Computed values

[r²SCAN] Y5PtAu4 in P4/mmm: volume = 22.6 Å³ per atom
[r²SCAN] Ba5Ir2 in C2/c: states at the Fermi level = 0.61 per eV per atom
[r2SCAN+U] CsPuSnI6 in P312: field gradient Vzz (Cs) = -2.16 ×10²¹ V/m², field gradient's asymmetry (Cs) = 0.20, quadrupole coupling size (Cs) = 0.179 MHz, highest NQR line (Cs) = 0.038 MHz, field gradient Vzz (Sn) = -0.82 ×10²¹ V/m², field gradient's asymmetry (Sn) = 0.37
[r2SCAN+rVV10] C6H16Cl2GeP2 in C2/c, #15: formation energy = -0.30 eV per atom
[r²SCAN] PdRhTe in Pnma: states at Fermi level with spin-orbit coupling = 0.53 per eV per atom
[r2SCAN+U] Ac3CoMn2O9 in P-3m1: magnetisation = 0.63 T, spin polarisation at Fermi level = 100 %
[HSE] BiLa4Sb3 in I4/mmm, #139: calculated band gap with spin-orbit coupling = 0.00 eV
[r2SCAN+rVV10] PbRbBr2Cl in I4/mcm, #140: mean Bader charge (Rb) = 0.89 e, mean Bader charge (Pb) = 1.24 e, mean Bader charge (Br) = -0.69 e, mean Bader charge (Cl) = -0.75 e
[r²SCAN] Hf2Si in I4/mcm (remark: metallic, and in good metals electrons carry most of the heat): electronic thermal conductivity by Wiedemann Franz at 300 K = 32 W/(m K), bulk over shear modulus = 1.36, longitudinal sound speed = 5.05 km/s, transverse sound speed = 3.08 km/s, mean sound speed = 3.40 km/s, Debye temperature = 383 K, minimum lattice thermal conductivity = 0.89 W/(m K)
[r²SCAN] ScHf5Zr3 in P63/mcm: states at the Fermi level per eV per atom of its element (Sc 3d) = 0.26, states at the Fermi level per eV per atom of its element (Hf 5d) = 0.46, states at the Fermi level per eV per atom of its element (Zr 4d) = 0.52
[r2SCAN+U] PuAg2SrCl8 in P-1, #2: sizes of spin moments (with spin-orbit coupling, Pu) = 3.79 μB
[r²SCAN] TaY3N4 in Cmmm, #65: states at Fermi level with spin-orbit coupling = 0.21 per eV per atom, cohesive energy with spin-orbit coupling = 6.60 eV/atom
[r²SCAN] AlPt6Mg in P4/mmm, #123: mean Bader charge (Mg) = 1.66 e, mean Bader charge (Pt) = -0.64 e, mean Bader charge (Al) = 2.18 e
[r2SCAN+U] Cu2Mn3Cr(PO4)6 in P1: calculated band gap = 0.45 eV
[r2SCAN+U+rVV10 shifted to the HSE06 gap] Cs2WBr4F2 in I4/mmm: calculated onset above band gap = 1.93 eV, onset of direct absorption at 10 per μm = 3.88 eV, direct absorption at 589 nm = 0.059 per μm, efficiency of an ideal solar cell 0.5 μm thick by direct absorption = 1.0 %
[r²SCAN] K2Cs2TeO5 in P42/mnm, #136: gap slope with pressure = 87.3 meV/GPa, calculated gap slope with log volume = -3.45 eV, calculated least direct gap slope with log volume = -3.49 eV, hydrostatic bulk modulus = 39.5 GPa